We ran HSE06 on TaErCa2O6 (space group #7) and found that its formation energy per atom is -3.29 eV atom⁻¹.